Simulation summary

Crystal & Case & Method & Remark & Result \\
\hline
reaction Rh(C2H4)2(acac)* → Rh(C2H4)(acac)* + C2H4* on Rh(111) precovered with 10.2 O per nm² & 1.57 nm² cell, acac: acetylacetonate & harmonic transition-state theory on RPBE//rev-vdW-DF2 & includes a transfer of charge that depends on the cell, and is probably overstated; may be too fast, as any rise to the separated fragments isn't counted; the reactant is unbound in this method, so this means little & 200 °C forward rate constant, log10(k/s⁻¹) 9.1; 300 °C forward rate constant, log10(k/s⁻¹) 10.4; 400 °C forward rate constant, log10(k/s⁻¹) 11.3 \\
the reaction Al(CH3CH(CH2)CH3)3* → Al(CH3CH(CH2)CH3)2* + CH3CH(CH2)CH3* on Al/Sc-terminated Al3Sc(111) precovered with 5.4 I per nm² & 2.03 nm² cell & harmonic transition-state theory on rev-vdW-DF2 & this method missed its lab check on clean surfaces' barriers; the saddle has no imaginary mode on a rigid slab; may be too fast, as any rise to the separated fragments isn't counted & 200 °C forward rate constant, log10(k/s⁻¹) 2.4; 300 °C forward rate constant, log10(k/s⁻¹) 4.0; 400 °C forward rate constant, log10(k/s⁻¹) 5.2 \\
conversion of adsorbed Ru(acac)2(CO)₂ into adsorbed Ru(CH₃C(O)CHC(CH₂)O)(acac)(CO)₂ plus adsorbed H on Ru(0001) covered beforehand with 15.7 Zn per nm² & 1.59 nm² cell, acac: acetylacetonate & harmonic transition-state theory on optB88-vdW//rev-vdW-DF2 & the same calculation in rev-vdW-DF2 missed its lab check on clean surfaces' barriers; may be too fast, as any rise to the separated fragments isn't counted & 200 °C forward rate constant, log10(k/s⁻¹) -2.8; 300 °C forward rate constant, log10(k/s⁻¹) -0.2; 400 °C forward rate constant, log10(k/s⁻¹) 1.6; log10 of the reactive sticking probability at 300 °C -13.2 \\
bond-scission step acac(ad) → CH₃C(O)CHC(CH₂)O(ad) + H(ad) on the Ir(100) facet & acac: acetylacetonate & harmonic transition-state theory on RPBE//rev-vdW-DF2 & - & 200 °C forward rate constant, log10(k/s⁻¹) 4.0; 300 °C forward rate constant, log10(k/s⁻¹) 5.4; 400 °C forward rate constant, log10(k/s⁻¹) 6.4; log10 of the reverse rate constant in s⁻¹ at 300 °C, per site at unit coverages 4.1 \\
CH₃CH(CH₃)OH* dissociation to CH₃CH(CH₃)O* + H* at the (111) surface of platinum & - & harmonic transition-state theory on optB88-vdW//rev-vdW-DF2 & the same calculation in rev-vdW-DF2 missed its lab check on barriers & 200 °C forward rate constant, log10(k/s⁻¹) 5.0; 300 °C forward rate constant, log10(k/s⁻¹) 6.3; 400 °C forward rate constant, log10(k/s⁻¹) 7.1; log10 of the reverse rate constant in s⁻¹ at 300 °C, per site at unit coverages 9.7; log10 of the reactive sticking probability at 300 °C -3.5 \\
reaction Mo(CH2CHCH2)Cp(CO)2* → Mo(CH2CHCH2)(CO)2* + (Cp)* on Mo(110) precovered with 1.1 (Cp) per nm² & 1.75 nm² surface supercell & harmonic transition-state theory on rev-vdW-DF2 & this method missed its lab check on clean surfaces' barriers; it may split as it lands; the saddle has no imaginary mode on a rigid slab; a lower path may have been missed; DFT didn't follow the whole path; may be too fast, as any rise to the separated fragments isn't counted & 200 °C forward rate constant, log10(k/s⁻¹) -6.9; 300 °C forward rate constant, log10(k/s⁻¹) -3.4; 400 °C forward rate constant, log10(k/s⁻¹) -1.0 \\
the reaction HfH(cyclo[CCHCHCHCH])(NH)Cl* → HfH(cyclo[CCHCHCHCH])Cl* + NH* on Hf/N-terminated HfN(100) & - & harmonic transition-state theory on RPBE//rev-vdW-DF2 & - & 200 °C forward rate constant, log10(k/s⁻¹) -1.8; 300 °C forward rate constant, log10(k/s⁻¹) 0.9; 400 °C forward rate constant, log10(k/s⁻¹) 2.7; log10 of the reverse rate constant in s⁻¹ at 300 °C, per site at unit coverages 8.0 \\
SiH₃Cl* → SiH₂Cl* + H* over Si-terminated CoSi₂(111) in the presence of 6.3 CH₂CHCH₂ per nm² & 1.12 nm² surface supercell & harmonic transition-state theory on optB88-vdW//rev-vdW-DF2 & the same calculation in rev-vdW-DF2 missed its lab check on clean surfaces' barriers; the surface itself rearranges; the barrier may be too high, as the path starts above the reactants' lowest state; the layer rearranges into a higher form than its reference, and a lower one may exist; the search may have missed a lower arrangement of the layer; a lower path may have been missed; DFT didn't follow the whole path & 200 °C forward rate constant, log10(k/s⁻¹) -11.7; 300 °C forward rate constant, log10(k/s⁻¹) -7.8; 400 °C forward rate constant, log10(k/s⁻¹) -5.0 \\
cleavage of one Br atom from adsorbed SiBr₂I to form SiBrI* and Br* on the Sc/Si termination of ScSi(010) (axes chosen so that c < a < b) & - & harmonic transition-state theory on rev-vdW-DF2 & this method missed its lab check on barriers; further bonds break past the saddle & 200 °C forward rate constant, log10(k/s⁻¹) 12.0; 300 °C forward rate constant, log10(k/s⁻¹) 12.1; 400 °C forward rate constant, log10(k/s⁻¹) 12.2; log10 of the reverse rate constant in s⁻¹ at 300 °C, per site at unit coverages 3.3 \\
the reaction Al(CH3)3* → Al(CH3)2* + CH3* on Al-terminated Al3Ta(110) precovered with 17.2 Al per nm² & 1.4 nm² cell & harmonic transition-state theory on rev-vdW-DF2 & this method missed its lab check on clean surfaces' barriers; the surface itself rearranges & 200 °C forward rate constant, log10(k/s⁻¹) 10.1; 300 °C forward rate constant, log10(k/s⁻¹) 10.5; 400 °C forward rate constant, log10(k/s⁻¹) 10.8; log10 of the reverse rate constant in s⁻¹ at 300 °C, per site at unit coverages 10.7; log10 of the reactive sticking probability at 300 °C -0.5 \\
reaction Al(dmap)Cl2* → Al(dmap)Cl* + Cl* on Al/Cu-terminated θ-CuAl2(101) & dmap: 1-dimethylamino-2-propoxide & harmonic transition-state theory on r2SCAN+rVV10//rev-vdW-DF2 & the same calculation in rev-vdW-DF2 missed its lab check on barriers & 200 °C forward rate constant, log10(k/s⁻¹) 8.4; 300 °C forward rate constant, log10(k/s⁻¹) 9.1; 400 °C forward rate constant, log10(k/s⁻¹) 9.7; log10 of the reverse rate constant in s⁻¹ at 300 °C, per site at unit coverages 7.0; log10 of the reactive sticking probability at 300 °C 0.0 \\
reaction Ti(N(CH3)2)3(Cp)* → Ti(N(CH3)2)3* + (Cp)* on Si/Ti-terminated C54-TiSi2(131) (axes a < b < c) & - & harmonic transition-state theory on rev-vdW-DF2 & this method missed its lab check on barriers; an adsorbate's ring lies on the surface, and has nearly left its metal & 200 °C forward rate constant, log10(k/s⁻¹) 10.9; 300 °C forward rate constant, log10(k/s⁻¹) 11.1; 400 °C forward rate constant, log10(k/s⁻¹) 11.3 \\
reaction Ni(tmeda)(C2H5)Cl* + H* → Ni(tmeda)Cl* + C2H6* on Al-terminated NiAl(100) & tmeda: tetramethylethylenediamine & harmonic transition-state theory on r2SCAN+rVV10//rev-vdW-DF2 & the same calculation in rev-vdW-DF2 missed its lab check on barriers; a bond is so stretched that an adsorbate may be little more than its pieces; a pose with a barely broken bond is lower; an earlier saddle may be higher & log10 k_fwd (s⁻¹ per site, unit coverages) at 200 °C 13.0; log10 k_fwd (s⁻¹ per site, unit coverages) at 300 °C 13.1; log10 k_fwd (s⁻¹ per site, unit coverages) at 400 °C 13.1 \\
CH₃OH* → CH₂OH* + H* on Si-terminated HfSi(210) (b < c < a) & - & harmonic transition-state theory on r2SCAN+rVV10//rev-vdW-DF2 & the same calculation in rev-vdW-DF2 missed its lab check on barriers & 200 °C forward rate constant, log10(k/s⁻¹) -1.7; 300 °C forward rate constant, log10(k/s⁻¹) 0.7; 400 °C forward rate constant, log10(k/s⁻¹) 2.4; log10 of the reverse rate constant in s⁻¹ at 300 °C, per site at unit coverages 7.3; log10 of the reactive sticking probability at 300 °C -4.7 \\
the reaction Mo(N(CH3)2)4(NH3)* → Mo(N(CH3)2)4(NH2)* + H* on Mo/N-terminated β-Mo2N(001) & - & harmonic transition-state theory on optB88-vdW//rev-vdW-DF2 & the same calculation in rev-vdW-DF2 missed its lab check on barriers; the barrier may be far too high, as the path may not begin at the reactant's lowest pose; only an estimate, as no saddle converged & 200 °C forward rate constant, log10(k/s⁻¹) 9.2; 300 °C forward rate constant, log10(k/s⁻¹) 9.8; 400 °C forward rate constant, log10(k/s⁻¹) 10.3; log10 of the reverse rate constant in s⁻¹ at 300 °C, per site at unit coverages -2.4 \\
the reaction Si2H6* → SiH3SiH2* + H* on Co/Si-terminated CoSi(100) precovered with 8.5 Cl per nm² & 1.17 nm² cell & harmonic transition-state theory on rev-vdW-DF2 & this method missed its lab check on clean surfaces' barriers; the surface itself rearranges; it may split as it lands; the layer rearranges into a higher form than its reference, and a lower one may exist & 200 °C forward rate constant, log10(k/s⁻¹) -0.5; 300 °C forward rate constant, log10(k/s⁻¹) 1.5; 400 °C forward rate constant, log10(k/s⁻¹) 2.9 \\
dissociation of adsorbed MoOI₃ into adsorbed MoOI₂ and I on Mo/Si-terminated tetragonal MoSi₂(110) & - & harmonic transition-state theory on r2SCAN+rVV10//rev-vdW-DF2 & the same calculation in rev-vdW-DF2 missed its lab check on barriers & 200 °C forward rate constant, log10(k/s⁻¹) 10.7; 300 °C forward rate constant, log10(k/s⁻¹) 11.0; 400 °C forward rate constant, log10(k/s⁻¹) 11.2; log10 of the reverse rate constant in s⁻¹ at 300 °C, per site at unit coverages 12.0 \\
the reaction CH2NCH* → CH2NC* + H* on Al/Cu-terminated η2-CuAl(001) (axes b < c < a) & - & harmonic transition-state theory on rev-vdW-DF2 & this method missed its lab check on barriers & 200 °C forward rate constant, log10(k/s⁻¹) -1.2; 300 °C forward rate constant, log10(k/s⁻¹) 1.5; 400 °C forward rate constant, log10(k/s⁻¹) 3.3; log10 of the reverse rate constant in s⁻¹ at 300 °C, per site at unit coverages 7.0 \\
Al(CH₃CH(CH₂)CH₃)2* + RuCl₄* → Al(CH₃CH(CH₂)CH₃)2Cl* + RuCl₃* on the Al/Ru-terminated RuAl(110) surface & - & harmonic transition-state theory on optB88-vdW//rev-vdW-DF2 & the same calculation in rev-vdW-DF2 missed its lab check on barriers & log10 k_fwd (s⁻¹ per site, unit coverages) at 200 °C 3.7; log10 k_fwd (s⁻¹ per site, unit coverages) at 300 °C 5.2; log10 k_fwd (s⁻¹ per site, unit coverages) at 400 °C 6.3; log10 of the reverse rate constant in s⁻¹ at 300 °C, per site at unit coverages 6.6 \\
reaction NiCp2* → Ni(cyclo[CCHCHCHCH])(Cp)* + H* on Ni/Si-terminated NiSi(111) precovered with 7.8 Ni per nm² & 1.54 nm² surface supercell & harmonic transition-state theory on optB88-vdW//rev-vdW-DF2 & the same calculation in rev-vdW-DF2 missed its lab check on clean surfaces' barriers; an adsorbate's ring lies on the surface, and has nearly left its metal; the barrier may be far too high, as the path may not begin at the reactant's lowest pose; may be too fast, as any rise to the separated fragments isn't counted & 200 °C forward rate constant, log10(k/s⁻¹) 1.2; 300 °C forward rate constant, log10(k/s⁻¹) 3.3; 400 °C forward rate constant, log10(k/s⁻¹) 4.9 \\
AlH₂(CH₃)* → AlH₂* + CH₃* on D0₂₃ ZrAl₃(110) (Al-terminated) & - & harmonic transition-state theory on rev-vdW-DF2 & this method missed its lab check on barriers & 200 °C forward rate constant, log10(k/s⁻¹) 7.2; 300 °C forward rate constant, log10(k/s⁻¹) 8.2; 400 °C forward rate constant, log10(k/s⁻¹) 8.8; log10 of the reverse rate constant in s⁻¹ at 300 °C, per site at unit coverages 12.0; log10 of the reactive sticking probability at 300 °C 0.0 \\
surface reaction Si₃H₈(ad) → SiH₃SiH₂(ad) + SiH₃(ad) on Si-terminated Mo₃Si(110) after deposition of 8.9 Si atoms/nm² & 1.35 nm² surface supercell & harmonic transition-state theory on RPBE//rev-vdW-DF2 & the reactant is unbound in this method, so this means little & 200 °C forward rate constant, log10(k/s⁻¹) 2.1; 300 °C forward rate constant, log10(k/s⁻¹) 3.8; 400 °C forward rate constant, log10(k/s⁻¹) 4.9 \\
iPr-amd* + H₂O₂* → HiPr-amd* + OOH* on the Co(0001) surface & HiPr-amd: N,N'-diisopropylacetamidine, iPr-amd: N,N'-diisopropylacetamidinate & harmonic transition-state theory on r2SCAN+rVV10//rev-vdW-DF2 & the same calculation in rev-vdW-DF2 missed its lab check on barriers; the path may rise further; only an estimate, as no saddle converged; a reactant or product has no intact minimum; further bonds break past the saddle & log10 k_fwd (s⁻¹ per site, unit coverages) at 200 °C 8.0; log10 k_fwd (s⁻¹ per site, unit coverages) at 300 °C 8.4; log10 k_fwd (s⁻¹ per site, unit coverages) at 400 °C 8.7 \\